DFT results

Q: What does RPBE//rev-vdW-DF2 give for the reaction Ta(NH)Cl4* → Ta(HCl)NCl3* on N-terminated ε-TaN(10-11) (remark: this method puts whole depositions too far uphill; a bond is so stretched that an adsorbate may be little more than its pieces)?
A: The reaction energy at infinite separation of the adsorbed species is 0.94 eV.

Q: What does r²SCAN+rVV10//rev-vdW-DF2 give for Si2H6(ads) → 2 SiH3(ads) on Mo(110) with 8.0 preadsorbed O atoms per nm² (simulation cell of 1.12 nm² in the surface plane) (remark: not checked against measurements; the layer rearranges into a higher form than its reference, and a lower one may exist; an adsorbate has partly split; an adsorbed state may be short-lived; it may split as it lands)?
A: The reaction energy at infinite separation of the adsorbed species is -0.37 eV.

Task: estimate the optB88-vdW//r²SCAN+rVV10 result for the reaction [C6H6N]* + Mo(cht)(CO)3 → [C6H6N]Mo(cht)(CO)2* + CO (Mo(cht)(CO)3 = tricarbonyl(cycloheptatriene)molybdenum) at a full inhibitor layer of aniline (bound by aniline + OH* → C6H6N* + H2O; 4.5 per nm²), less one molecule per cell, on amorphous Al2O3 with 7.2 OH/nm² (lateral cell area: 1.11 nm²) (remark: not checked against measurements; one patch of a glass that a learned potential made; the slab has a lower form).
Answer: reaction energy including product desorption, relative to the separated reactants 0.93 eV

Q: What does ωB97M-V//r²SCAN+rVV10 give for the reaction O-H* + HfCl4 → O-HfCl3* + HCl at a full inhibitor layer of trimethoxy(propyl)silane (bound by Si(nPr)(OMe)3 + H* → SiC5H13O2* + CH4O; 2.8 per nm²) on amorphous SiO2 with 4.1 OH/nm² (lateral cell area: 1.45 nm²) (remark: not checked against measurements; one patch of a glass that a learned potential made; the separated products may be too high; the slab has a lower form)?
A: The reaction energy including product desorption, relative to the separated reactants is 0.17 eV.

Task: estimate the optB88-vdW//r²SCAN+rVV10 result for the reaction Hf(NMe2)4 → C8H23HfN4* + H* (by C-H scission; Hf(NMe2)4 = tetrakis(dimethylamido)hafnium) at a full inhibitor layer of 1,3-dimethylimidazol-2-ylidene (bound by IMe → C5H7N2* + ½ H2; 3.8 per nm²) on bare Ru(0001) (1.57 nm² cell) (remark: not checked against measurements; a product has no bond to the surface, and might desorb).
Answer: reaction energy from the separated reactants to the adsorbed products 0.42 eV

Q: What does optB88-vdW//rev-vdW-DF2 give for CH3CNCH* -> CH3CNC* + H* on δ-Ni2Si(100) with Ni termination, in the b < a < c setting (remark: not checked against measurements)?
A: The reaction energy at infinite separation of the adsorbed species is 0.36 eV.

Q: What does rev-vdW-DF2 on r²SCAN+rVV10 geometries give for the reaction Si-O + NH3 → Si-NH2 + H-O of one molecule with one Si-O bond in vitreous Al2SiO5 (lowest identified by screening such bonds) (remark: the same calculation in r2SCAN+rVV10 missed its lab check on reaction energies; a learned potential made the glass; the search is unsure in glasses with a metal)?
A: The reaction energy relative to the gas-phase molecule and the pristine glass (negative = exothermic) is -0.60 eV.

Q: What does optB88-vdW//rev-vdW-DF2 give for the dissociation step CH2CH(a) → CH2(a) + CH(a) on the Si-terminated C49-TiSi2(021) slab (bulk cell with a < c < b) (remark: not checked against measurements)?
A: The reaction energy at infinite separation of the adsorbed species is -0.27 eV.

Q: What does RPBE//rev-vdW-DF2 give for *CH3CH2CH3 → *CH3CHCH3 + *H on the Ni/Si-terminated NiSi(111) facet (remark: not checked against measurements)?
A: The reaction energy at infinite separation of the adsorbed species is -0.62 eV.

Task: estimate the optB88-vdW//rev-vdW-DF2 result for the dissociation of adsorbed RuCl(CO)2 into adsorbed Ru(CO)2 and adsorbed Cl on the Ru/Si-terminated (110) surface of CsCl-type RuSi (remark: this method puts whole depositions too far uphill).
Answer: reaction energy at infinite separation of the adsorbed species 0.33 eV

Task: estimate the RPBE//rev-vdW-DF2 result for the decomposition Ti(CH3)Cl2* → Ti(CH3)Cl* + Cl* over Al-terminated γ-TiAl(110) (remark: this method puts whole depositions too far uphill; may include the slab's own magnetism).
Answer: reaction energy at infinite separation of the adsorbed species 0.28 eV

Task: estimate the r²SCAN+rVV10 result for the reaction Si-N + HF → Si-F + H-N of one molecule with one Si-N bond in a-SiCN:H with 21 at.% H (modeled as Si46N32C26H28) (lowest identified by screening such bonds) (remark: this method missed its lab check on reaction energies; the glass is a bond-switching model; this glass's gap and easiest reactions may be those of defects).
Answer: reaction energy relative to the gas-phase molecule and the pristine glass (negative = exothermic) -2.20 eV

Q: What does r²SCAN+rVV10//rev-vdW-DF2 give for the elementary step SiH2OC(CF3)(CHC(CF3)(O))* → SiHOC(CF3)(CHC(CF3)(O))* + H* over the Ir(111) slab (remark: not checked against measurements; a pose with a barely broken bond is lower)?
A: The reaction energy at infinite separation of the adsorbed species is -1.15 eV.

Task: estimate the optB88-vdW//rev-vdW-DF2 result for AlH3F(a) → AlH3(a) + F(a) on the Al-terminated (110) face of Al3Ta (remark: this method puts whole depositions too far uphill).
Answer: reaction energy at infinite separation of the adsorbed species 0.00 eV

Task: estimate the RPBE//rev-vdW-DF2 result for the reaction CNH* → CN* + H* on Al/Sc-terminated Al3Sc(111) (remark: not checked against measurements; the surface itself rearranges).
Answer: reaction energy at infinite separation of the adsorbed species -0.36 eV

Q: What does r²SCAN+rVV10 give for the reaction SiHCl3(g) → SiCl3* + H* (dissociative adsorption) at neighbouring atoms of two dimers in one row (bare Si and bare Si) on clean Si(001)-2×1 (2.36 nm² cell) (remark: not checked against measurements; the path was followed in a higher electronic state)?
A: The E(product) − E(separated reactants) is -2.39 eV.

Q: What does rev-vdW-DF2 give for the reaction HMe-amd* → Me-amd* + H* on Ni(111) (HMe-amd: N,N'-dimethylacetamidine, Me-amd: N,N'-dimethylacetamidinate) (remark: not checked against measurements)?
A: The reaction energy at infinite separation of the adsorbed species is -0.28 eV.

Task: estimate the HSE06-D3(BJ)//r²SCAN+rVV10 result for the reaction [C4H9S]* + MoCl5 → Cl* + [C4H9S]MoCl4 at a full inhibitor layer of butanethiol (bound by BuSH + OH* → C4H9S* + H2O; 4.1 per nm²) on native oxide of tungsten, modeled as amorphous WO3 with 4.1 OH per nm² (lateral cell area: 1.46 nm²) (remark: not checked against measurements; a structure isn't fully relaxed; one patch of a glass that a learned potential made; other bonds change too).
Answer: reaction energy from the separated reactants to the adsorbed products -0.40 eV

Q: What does RPBE//rev-vdW-DF2 give for CH3C(CH3)N(ads) → CH3C(CH2)N(ads) + H(ads) on Al-terminated θ-phase CuAl2(001) (remark: not checked against measurements)?
A: The reaction energy at infinite separation of the adsorbed species is 0.19 eV.

Task: estimate the optB88-vdW//rev-vdW-DF2 result for the reaction Rh(CH2CHCHCH2)(Cp)* → Rh(CH2CHCHCH2)* + (Cp)* on Rh(111) (remark: this method puts whole depositions too far uphill).
Answer: reaction energy at infinite separation of the adsorbed species -0.60 eV

Task: estimate the optB88-vdW//rev-vdW-DF2 result for AlH2(CH2CHCH2)(ads) → AlH2(ads) + CH2CHCH2(ads) on mixed-terminated (Al/Rh) RhAl(110) (remark: this method puts whole depositions too far uphill).
Answer: reaction energy at infinite separation of the adsorbed species -0.11 eV

Task: estimate the r²SCAN+rVV10 result for the reaction Zr-O + H2 → Zr-H + H-O of one molecule with one Zr-O bond in vitreous ZrO2 (for one 2.07 Å Zr–O bond chosen for its low-energy transition state, attacked Zr coordinated by 6 O, leaving O by 3 Zr, Zr–O–Zr angles 126° and 129° to that bond) (remark: this method missed its lab check on reaction energies; a learned potential made the glass; other bonds change too; the search is unsure in glasses with a metal; the attacked bond doesn't fully break).
Answer: reaction energy relative to the gas-phase molecule and the pristine glass (negative = exothermic) 0.54 eV

Task: estimate the PBE0-D3(BJ) on r²SCAN+rVV10 geometries result for the reaction Si-O + HF → Si-F + H-O of one molecule with one Si-O bond in amorphous Si40O70 cell representing SiOₓ at x = 1.75 (avg. over 3 typical bond sites) (remark: the same calculation in r2SCAN+rVV10 missed its lab check on reaction energies; the glass is a bond-switching model; at some sites the attacked bond doesn't fully break).
Answer: reaction energy relative to the gas-phase molecule and the pristine glass (negative = exothermic) 0.64 eV

Q: What does r²SCAN+rVV10 give for the reaction Si-N + H2O → Si-OH + H-N of one molecule with one Si-N bond in vitreous Hf2Si2O5N2 (one representative bond, length 1.7 Å, reacting Si center with 2 O and 2 N neighbors, departing N with 3 Si at 122° and 123° relative to the bond) (remark: this method missed its lab check on reaction energies; a learned potential made the glass; other bonds change too; the search is unsure in glasses with a metal; the attacked bond doesn't fully break)?
A: The reaction energy relative to the gas-phase molecule and the pristine glass (negative = exothermic) is 0.28 eV.